Ni2Mo in #63 by LDA -> formation enthalpy -0.11 eV/atom
CdY2La in #123 by PET-MAD-S 1.6 (machine-learned potential) -> formation enthalpy -0.18 eV/atom
AgCu in #59 by HSE06 (remark: doubtful: it includes the strain energy of another functional's geometry) -> formation enthalpy 0.10 eV/atom
SrPt4O8 in R-3m by PBEsol -> formation enthalpy -0.78 eV/atom